Simulation summary

| compound | space group | system | theory | remark | result |
|---|---|---|---|---|---|
| RhSi | Pnma, no. 62 | Nb diffusion by exchange with a vacancy, replacing rhodium, paired with a rhodium vacancy, b the shortest and c the longest axis | RPBE on r2SCAN geometries | not checked against measurements; may not be converged with the cell's size | solute-vacancy binding energy (positive if they attract) 0.28 eV |
| (-111)-oriented monoclinic ZrO2 after surface hydroxylation (4.5 × 10¹⁴ OH/cm² in bridging sites) | - | C atom (in C7H10NZr; bonded to 3 H and N) of the adsorbed product of the step O-Zr(C5H5)(NMe2)2* → O-Zr(C5H5)(NMeCH2)* + HNMe2 (earlier: ZrCp(NMe2)3 binds at O-H and loses NMe2 as HNMe2), coverage 0.75 × 10¹⁴ cm⁻² | r2SCAN ΔSCF on r2SCAN+rVV10 geometries | not checked against measurements; the product may have lower forms | core-level C 1s binding-energy shift (relative to C bonded to 3 H and N in gaseous ZrCp(NMe2)3) -0.75 eV; initial-state part of the C 1s shift (relative to C bonded to 3 H and N in gaseous ZrCp(NMe2)3) 0.31 eV; final-state (screening) part of the C 1s shift (relative to C bonded to 3 H and N in gaseous ZrCp(NMe2)3) -1.06 eV |
| wurtzite AlN | P6_3mc, no. 186 | nearest-neighbor Mg_Al–Zr_Al pair, charge state 0 | r2SCAN meta-GGA | such values missed their lab check | initial-state N 1s binding-energy shift from the perfect crystal (one atom 1.3 Å from the defect's centre) -0.12 eV; initial-state N 1s binding-energy shift from the perfect crystal (one atom 2.0 Å from the defect's centre) -0.16 eV; initial-state N 1s binding-energy shift from the perfect crystal (mean over 2 atoms 2.7 Å from the defect's centre) 0.23 eV; initial-state N 1s binding-energy shift from the perfect crystal (mean over 2 atoms 3.1 Å from the defect's centre) -0.79 eV; initial-state N 1s binding-energy shift from the perfect crystal (one atom 3.5 Å from the defect's centre) 0.42 eV; initial-state N 1s binding-energy shift from the perfect crystal (one atom 4.3 Å from the defect's centre) 0.08 eV |
| amorphous InGaZnO4 (cooled at 3 K/ps) | - | Ga atom (bonded to 4 O; 3.85 Å from the defect) at an O vacancy (charge +2; the missing O was bonded to 1 In and 1 Ga; nearest metals In at 2.3 Å, Zn at 2.9 Å, Ga at 3.1 Å, In at 3.2 Å and In at 3.3 Å) | HSE06 on r2SCAN geometries | such values missed their lab check; a learned potential made the glass; includes a lasting rearrangement of the glass | quadrupole coupling C_Q of ⁷¹Ga -21.6 MHz |
| NO adsorbed on Ru(0001) precovered with 2.9 CH2CHCH2 per nm² | - | 1.02 nm² cell | optB88-vdW//rev-vdW-DF2 | the same calculation in rev-vdW-DF2 missed its lab check on clean surfaces | adsorption energy (negative if bound) -2.97 eV; change in adsorption energy from the clean surface (positive if weaker) -0.17 eV |
| the aqueous oxidation of the Si-H bond of SiH(SiH3)2-H (a cluster model of silicon) by H2O2 | - | 1 further explicit water, etchant at 1 mol/L, multistep oxidation | ωB97M-V/SMD//B3LYP-D4 | this method missed its lab check | Gibbs energy of the reactant complex relative to the separated reactants (25 °C) 30.5 kJ/mol; Gibbs energy of the first transition state relative to the separated reactants (Si-O forms, 25 °C) 139.8 kJ/mol; Gibbs energy of the intermediate relative to the separated reactants (adduct, 25 °C) 134.8 kJ/mol; Gibbs energy of the second transition state relative to the separated reactants (H-O forms, Si-H breaks and O-O breaks, 25 °C) 154.7 kJ/mol; Gibbs energy of the product complex relative to the separated reactants (25 °C) -387.0 kJ/mol |
| antiparallel bilayer of CdI2-type ZnBr2 on ZrSe2 in AbC CbA stacking | - | site order bottom to top, uppercase = anion, coherently strained layers | optB86b-vdW | not checked against measurements; sensitive to the choice of valence shells | energy relative to AbC AcB stacking 68.25 meV per unit cell; interlayer spacing between the facing atomic planes 3.713 Å |
| Ir | Fm-3m | cleavage through a sheet of Bi on Ir sites in the (111) plane, 3.91 Bi per nm² or 1 per 4 primitive cells of the plane, neutral cell, cut between atomic planes 2.22 Å apart | PBEsol on rescaled r2SCAN geometries | not checked against measurements | relaxed work of separation (both faces together) 3.10 J/m² |
| SiO2/Si0.75Ge0.25(001) strained to Si | - | Si dangling bond (backed by two Si and one Ge, a model of the Pb1 centre) near the interface, 1.0 Å into the Si0.75Ge0.25 from interface 1, total charge 0, reaction: Si-F + H2O → Si-OH + HF | HSE06 hybrid DFT | one path at one site in one model; a higher saddle may be missing; not checked against measurements | energy of the transition state relative to the neutral passivated site alone and H2O in the gas 1.42 eV |
| ferroelectric Pca2_1 Hf0.5Zr0.5O2(111) film sandwiched between Ru(0001) electrodes under short-circuit conditions | - | 6 cation planes thick, ordered alloy, hcp Ru strained to fit the film, abrupt single-domain model, polarization counted from cubic fluorite, with Sn in place of all the outermost cations at its top interface, polarized away from the top interface | PBEsol on r2SCAN+rVV10 geometries | not checked against measurements; the film became distorted at an interface | shift of the top interface's electron barrier from the stoichiometric interface's 0.63 eV |
| the reaction Co(iPr-dad)2* → Co(iPr-dad)* + iPr-dad* on Co/Si-terminated CoSi(100) precovered with 15.4 Si per nm² | - | 1.56 nm² cell, iPr-dad: 1,4-diisopropyl-1,4-diazabutadiene | harmonic transition-state theory on rev-vdW-DF2 | this method missed its lab check on clean surfaces' barriers; the surface itself rearranges; the layer rearranges into a higher form than its reference, and a lower one may exist; an adsorbed state may be short-lived; the barrier may be far too high, as the path may not begin at the reactant's lowest pose; the layer is metastable; only an estimate, as no saddle converged | log10 of the backward rate constant in s⁻¹ (300 °C, per site at unit coverages) -19.2 |
| interfacial Ge dangling bond (Si₂Ge back-bonds) at SiO2 on unstrained Si0.5Ge0.5(001) | - | 0.5 Å into the Si0.5Ge0.5 from interface 2, total charge 0, reaction: Ge• + H2O → Ge-OH + H | LC-ωPBE + transition-state theory with a kT/h prefactor | one path at one site in one model; the released atom ends up bonded, not free; not checked against measurements | log10 of the zero-point-corrected forward rate per second (at 125 °C) -1.2; log10 of the zero-point-corrected forward rate per second (at 400 °C) 4.8; log10 of the zero-point-corrected reverse rate per second (at 125 °C) -0.7; log10 of the zero-point-corrected reverse rate per second (at 400 °C) 5.1 |
| near-interface O vacancy in Al2SiO5/GaN(0001) | - | 3.0 Å into the amorphous Al2SiO5 from interface 1, the Ga face, (0001), of GaN against Al2SiO5, total charge 0, reaction: the O vacancy + H2 → 2 H on its cations | r2SCAN meta-GGA | one path at one site in one model; may include a change elsewhere in the stack; only H's modes are counted; not checked against measurements | zero-point correction to the forward barrier (with hydrogen) -0.010 eV; zero-point correction to the forward barrier (with deuterium) -0.007 eV; zero-point correction to the reverse barrier (with hydrogen) -0.059 eV; zero-point correction to the reverse barrier (with deuterium) -0.042 eV; zero-point correction to the reaction energy (with hydrogen) 0.049 eV; zero-point correction to the reaction energy (with deuterium) 0.035 eV |
| LaCl3(10-10) | - | reaction La* + 3 Cl* + 3 HBr(g) → La vacancy + LaBr3(g) + 3 HCl(g) at a top La atom (originally bonded to 8 Cl), 1.96 nm² cell | rev-vdW-DF2//r2SCAN+rVV10 | r2SCAN+rVV10 missed its lab check on which materials etch | overall reaction energy per atom removed 4.39 eV |
| nitrogen volume diffusion in crystalline fcc silver | - | - | r2SCAN meta-GGA | this method missed its lab check | migration barrier of the interstitial N 0.63 eV |
| a-In-Ga-O (cation ratio In:Ga = 2:1) | - | Ga atom (bonded to 5 O; 3.85 Å from the defect) at an O vacancy holding one H (charge -1; as H on metal; the missing O was bonded to 2 In and 1 Ga; nearest metals Ga at 1.5 Å, In at 2.0 Å, In at 2.6 Å, In at 3.2 Å and Ga at 3.2 Å) | HSE06 on r2SCAN geometries | such values missed their lab check; a learned potential made the glass; it may ionize in a larger cell; metals trap two of the electrons, and in HSE06 such forms are almost never as stable as charge +1 | quadrupole coupling C_Q of ⁷¹Ga 9.5 MHz |
| hydroxylated wurtzite ZnO(0001), with 5.6 bridging OH per nm² | - | N atom (bonded to 2 C and Hf, and to Zn of the surface) of intact adsorbed HfCp(NMe2)3, coverage 0.92 per nm² | r2SCAN ΔSCF on r2SCAN+rVV10 geometries | not checked against measurements; the slab has an unscreened polarization field; partly dissociated, with a bond stretched by over 18%; a bond of the surface opens | core-level N 1s binding-energy shift (relative to N bonded to 2 C and Hf in gaseous HfCp(NMe2)3, a mean over 3 such atoms) -1.92 eV; initial-state part of the N 1s shift (relative to N bonded to 2 C and Hf in gaseous HfCp(NMe2)3, a mean over 3 such atoms) -0.78 eV; final-state (screening) part of the N 1s shift (relative to N bonded to 2 C and Hf in gaseous HfCp(NMe2)3, a mean over 3 such atoms) -1.14 eV |
| VAl3 | I4/mmm, no. 139 | tI8 D0₂₂, shear loading on (001) toward [110], all other stresses relaxed | r2SCAN meta-GGA | run without spin, though a magnetic state lies lower at the highest stress | distance between the V-Al neighbours that the load stretches most (at 0% shear strain) 2.782 Å; distance between the V-Al neighbours that the load stretches most (at 1.4% shear strain) 2.798 Å; distance between the V-Al neighbours that the load stretches most (at 3.5% shear strain) 2.823 Å; distance between the V-Al neighbours that the load stretches most (at 7% shear strain) 2.868 Å; distance between the V-Al neighbours that the load stretches most (at 10.5% shear strain) 2.918 Å; distance between the V-Al neighbours that the load stretches most (at 14% shear strain) 2.970 Å |
| a-In-Ga-O (cation ratio In:Ga = 1:1) | - | In atom (with a share of the trapped electrons; neighbours O at 2.12, 2.14, 2.20 and 2.25 Å; H at 1.80 Å; nearest metal In at 3.10 Å; 1.8 Å from the defect) at an O vacancy with one H 2.6 Å away (charge -1; as H on metal; the missing O was bonded to 2 In and 1 Ga; the metals nearest to the vacant site are Ga at 1.6 Å, In at 1.9 Å, In at 2.0 Å, Ga at 3.6 Å and In at 3.7 Å) | r2SCAN meta-GGA | such values missed their lab check, which had only other elements; a learned potential made the glass; metals trap two of the electrons, and in HSE06 such forms are almost never as stable as charge +1 | quadrupole coupling C_Q of ¹¹⁵In -291 MHz; field-gradient asymmetry η 0.66 |
| the gas-phase oxidative addition RuCl2(CO)2 + N2H4 → Ru(NH2)2Cl2(CO)2 | - | - | PBE0-D3(BJ)//ωB97X-D3(BJ) | the same calculation in ωB97M-V missed its lab check on activation energies; spin-contaminated | transition-state enthalpy at 298 K (relative to the separated reactants, singlet path, step 2 of 2) 36.3 kJ/mol |
| (0001) surface of β-Si3N4 bearing 6.0 NH2 and 6.0 NH per square nanometer | - | band of the Si-N stretch of NH bonded to Ru and Si (one mode per cell) at the reacting site after the step N-H* + Ru(EtCp)(dmpd) → N-Ru(EtCp)* + Hdmpd (dmpd = 2,4-dimethylpentadienyl), cell area 1.5 nm² | rev-vdW-DF2 | such values missed their lab check in r2SCAN+rVV10; the product may have lower forms | harmonic wavenumber 866 cm-1 |
| Rh | Fm-3m | solute Ru on the (111) surface, unreconstructed, with the B step (close-packed, with a triangular microfacet), on the vicinal (332) surface with terraces 12.3 Å wide, one Ru per 8.0 Å of step, with Ru in place of a top-layer Rh atom at the step's foot | RPBE on rescaled PBEsol geometries | relaxed with another moment than this method's | magnetic moment of Ru 0.0 μB |
| substitutional C on an O site with added H near the amorphous SiO2/amorphous InGaZnO4 interface | - | at a depth of 2.5 Å in amorphous InGaZnO4 from interface 2 | r2SCAN meta-GGA | one site in one model; shallow levels aren't counted; the passivant doesn't stay bonded at the defect; includes a wider rearrangement of the stack; its depth differs with its charge | stable charge with the Fermi level at the VBM of amorphous InGaZnO4 7 e; stable charge with the Fermi level at the CBM of amorphous InGaZnO4 5 e |
| α-cristobalite SiO2(101) with 4.9 single silanols per nm² | - | surface O atom (bonded to Si, and to Mo of the adsorbate; 0.4 Å below the adsorbate-free surface's top heavy atom) beside the adsorbed product of the step O-Mo(NMe2)3* + H2O → O-Mo(NMe2)2(OH)* + HNMe2 (earlier: Mo(NMe2)4 binds at O-H and loses NMe2 as HNMe2), coverage 0.61 per nm² | r2SCAN+rVV10 | not fully relaxed in its magnetic state; the product may have lower forms | bond length O-Si 1.60 Å; bond length O-Mo (to the adsorbate) 1.92 Å |
| alpha-AlF3 | - | Sc_Al | DD-RSH-CAM | less sure for a partly filled d or f shell; the host's gap may be too wide | transition level above valence band (0/-1) 13.44 eV; transition level below conduction band (0/-1) 2.09 eV |
| 2H-phase WSe2 (P63/mmc) with 3.12% Re-for-W substitution (dopant concentration 5.0×10²⁰ cm⁻³) | - | 3D bulk layered phase, charge-neutral ordered dopants, undoped r2SCAN+rVV10 cell, mm2 dopant site, no spin-orbit | TASK on r2SCAN+rVV10 geometries | not checked against measurements; another form is close in energy, and other methods may prefer it | magnetic moment per dopant 1 μB; magnetic moment on Re 0.53 μB; magnetic moment on Re's neighbors 0.04 μB |
| rhombohedral LaAlO3 | - | nearest-neighbor Sr_La–H_i pair, charge 0, C1 symmetry, local vibrational mode: the highest of 3, mainly a stretch of O-H | r2SCAN meta-GGA | rough, as the stretch pulls hard on its neighbours | harmonic wavenumber 3270 cm-1; harmonic wavenumber (D in place of the defect's H) 2384 cm-1; harmonic wavenumber (¹⁸O in place of ¹⁶O at an O 0.98 Å from the defect's H) 3259 cm-1 |
| gas-phase ligand exchange MoCp2Cl2 + SiH3N(CH3)2 → Mo(N(CH3)2)Cp2Cl + SiH3Cl | - | - | r2SCAN-D4//ωB97X-D3(BJ) | not checked against measurements; part of the path wasn't followed, so the barrier may be higher | transition-state enthalpy at 298 K (relative to the separated reactants, singlet path, step 2 of 2) 108.8 kJ/mol |
| baddeleyite-type HfO2 | - | nearest-neighbor N_O–Zr_Hf pair, charge 0, spin 1/2, on the O site with 3 Hf at a mean 2.08 Å, about C1 symmetry, nucleus: Hf with 6 O at 2.04 to 2.23 Å and 1 N at 2.10 Å, 2.1 Å from the atom with the most spin | DD-PBE0 on HSE06 geometries | this charge is never the stable one; the isotropic part lacks core polarization | isotropic ¹⁷⁷Hf hyperfine coupling a -23.6 MHz; axial ¹⁷⁷Hf hyperfine coupling b (A∥ = a + 2b) -0.85 MHz |
| a-In-Ga-O (cation ratio In:Ga = 1:2) | - | Ga atom (bonded to 6 O at 1.95 to 2.05 Å), quenched, defect-free, sample ID 4 | r2SCAN meta-GGA | such values missed their lab check; a learned potential made the glass | quadrupole coupling C_Q of ⁷¹Ga 10.0 MHz; field-gradient asymmetry η 0.35 |
| BN | F-43m | La on B's site, charge +2, no free-carrier scattering | PBEsol (partly with r2SCAN force constants) + T-matrix and Boltzmann transport | the same calculation in r2SCAN missed its lab check on dopants that give free carriers; the defect's scattering is probably a little low; from a small supercell, whose images affect the defect strongly | lattice thermal conductivity at 300 K (1e17 defects/cm³) 860 W/(m K); lattice thermal conductivity at 300 K (1e18 defects/cm³) 813 W/(m K); lattice thermal conductivity at 300 K (1e19 defects/cm³) 627 W/(m K); lattice thermal conductivity at 300 K (1e20 defects/cm³) 257 W/(m K) |
| β-Ga2O3 | - | nearest-neighbor N_O–Ti_Ga pair, charge 0, on the O site with 3 Ga at 1.84 to 1.94 Å and the Ga site with 6 O at 1.94 to 2.07 Å, atom: Ti with 1 N at 1.80 Å and 5 O at 1.95 to 2.17 Å, part of the defect | PBEsol ΔSCF on r2SCAN geometries | such values missed their lab check, which had only other elements; less sure, as charge may have moved towards the hole | core-level Ti 2p binding-energy shift (relative to Ti on Ga's site at charge +1) -1.35 eV |